First-principles data

Q: What does GGA-PBEsol give for NbTaCN (space group P3m1, #156) (ε_biax = +2.4% in the (0001) plane)?
A: The density of states within about 0.2 eV of the Fermi level is 0.452 states/eV per atom, the mean Fermi velocity is 4.598 10⁵ m/s, the energy relative to the unstrained cell is 25.03 meV/atom and the mean in-plane stress, positive in tension is 15.21 GPa.

Task: estimate the SCAN result for Ag₂LiGe (space group Fm3̄m, #225).
Answer: density of states within about 0.2 eV of the Fermi level 0.229 states/eV per atom and mean Fermi velocity 11.21 10⁵ m/s

Q: What does DFT-LDA give for V4P2O (space group P-6m2)?
A: The density of states within about 0.2 eV of the Fermi level is 1.194 states/eV per atom.

Task: estimate the GGA-PBE result for MoWO₅ (space group Amm2, #38) (-1.5% (100) biaxial strain, out-of-plane dimension fixed).
Answer: density of states within about 0.2 eV of the Fermi level 0.332 states/eV per atom, energy relative to the unstrained cell 11.79 meV/atom and mean in-plane stress, positive in tension -9.282 GPa

Q: What does DFT-LDA give for Sn₂Cu₃Co₃ (space group R3m, #160)?
A: The density of states within about 0.2 eV of the Fermi level is 0.877 states/eV per atom, the spin polarisation near the Fermi level is -44.00 % and the largest spin moment on one atom is 1.252 μB.

Task: estimate the GGA-PBE result for Heusler FeCo₂Si (remark: doubtful).
Answer: density of states within about 0.2 eV of the Fermi level 0.741 states/eV per atom and spin polarisation near the Fermi level -50.34 %

Task: estimate the GGA-PBEsol result for Ni₃Sc (space group Pm3̄m, #221) (using the ScPt₃ cell parameters).
Answer: density of states within about 0.2 eV of the Fermi level 1.154 states/eV per atom, mean Fermi velocity 1.878 10⁵ m/s, spin polarisation near the Fermi level -55.37 %, shear modulus (Hill average) 36.87 GPa, Young's modulus (Hill average) 87.16 GPa and elastic constant C11 84.49 GPa

Q: What does GGA-PBE give for Ru₅Ti₃ (space group Im3̄m, #229)?
A: The density of states within about 0.2 eV of the Fermi level is 0.895 states/eV per atom, the spin polarisation near the Fermi level is -17.03 % and the largest spin moment on one atom is 0.859 μB.

Task: estimate the TPSS result for HfVO4 (space group R-3m).
Answer: density of states within about 0.2 eV of the Fermi level 0.491 states/eV per atom, spin polarisation near the Fermi level 100 % and largest spin moment on one atom 1.072 μB

Q: What does SCAN give for Fe5Co2Ni3 (space group P2/m)?
A: The density of states within about 0.2 eV of the Fermi level is 0.725 states/eV per atom, the spin polarisation near the Fermi level is -62.38 % and the largest spin moment on one atom is 2.799 μB.

Task: estimate the GGA-PBE result for InPd₂Ni (space group F4̄3m, #216) (at 4 GPa).
Answer: density of states within about 0.2 eV of the Fermi level 0.554 states/eV per atom and mean Fermi velocity 4.888 10⁵ m/s

Q: What does DFT-LDA give for Pb2HfNbO6 (space group P4/mmm)?
A: The density of states within about 0.2 eV of the Fermi level is 0.444 states/eV per atom.

Task: estimate the GGA-PBEsol result for SrCdLi₂H₆ (space group P4/mmm, #123).
Answer: density of states within about 0.2 eV of the Fermi level 0.095 states/eV per atom

Q: What does RPBE give for PtLi₂C₂ (space group P3̄m1, #164)?
A: The density of states within about 0.2 eV of the Fermi level is 0.017 states/eV per atom.

Task: estimate the GGA-PBEsol result for PtCuMo₆ (space group Pm3̄, #200).
Answer: density of states within about 0.2 eV of the Fermi level 0.839 states/eV per atom

Task: estimate the r²SCAN result for SeMoO6 (space group P4/mmm) (on the lattice of WMoO6).
Answer: density of states within about 0.2 eV of the Fermi level 0.534 states/eV per atom

Q: What does revPBE give for WPdSi (space group I4mm)?
A: The density of states within about 0.2 eV of the Fermi level is 0.924 states/eV per atom and the mean Fermi velocity is 3.182 10⁵ m/s.

Q: What does GGA-PBEsol give for PbLi (space group P6̄m2, #187)?
A: The density of states within about 0.2 eV of the Fermi level is 0.351 states/eV per atom.

Task: estimate the vdW-DF-C09 result for corundum-type Ti₂O₃ (remark: doubtful).
Answer: density of states within about 0.2 eV of the Fermi level 0.400 states/eV per atom

Task: estimate the GGA-PBE result for NbTiC (space group P3m1, #156) (ε_biax = -0.5% in the (0001) plane).
Answer: density of states within about 0.2 eV of the Fermi level 1.000 states/eV per atom, mean Fermi velocity 2.525 10⁵ m/s, energy relative to the unstrained cell 0.899 meV/atom and mean in-plane stress, positive in tension -2.165 GPa

Task: estimate the revTPSS result for In₂NP (space group P3m1, #156) (ε_biax = +1.6% in the (101̄0) plane).
Answer: density of states within about 0.2 eV of the Fermi level 0.119 states/eV per atom

Task: estimate the GGA-PBEsol result for Bi₆YNa (space group P4/mmm, #123) (uniaxially strained by +2.25% along [001], zero transverse strain).
Answer: density of states within about 0.2 eV of the Fermi level 0.491 states/eV per atom, energy relative to the unstrained cell 2.372 meV/atom and uniaxial stress, positive in tension 1.375 GPa

Q: What does GGA-PBEsol give for CrMnP₈ (space group C2, #5)?
A: The density of states within about 0.2 eV of the Fermi level is 0.296 states/eV per atom, the spin polarisation near the Fermi level is 50.46 % and the largest spin moment on one atom is 0.873 μB.

Task: estimate the GGA-PBEsol result for Mn₂OS (space group P6̄m2, #187) (at 10 GPa).
Answer: density of states within about 0.2 eV of the Fermi level 0.611 states/eV per atom, spin polarisation near the Fermi level -56.27 % and largest spin moment on one atom 2.197 μB